Calculated properties

Within r2SCAN, Cl migration by the interstitial mechanism in Mo2C (Pbcn) (at the highest saddle for diffusion in three dimensions, Cl next to 4 Mo and 3 C, host C displaced off the lattice sites) is found to have a nearest Cl–Mo separation of 2.17 Å, a nearest Cl–C separation of 2.57 Å, a d(Cl–nearest occupied ideal Mo site) of 1.70 Å and an off-centre distance of Cl from the nearest C vacancy site of 1.8 Å.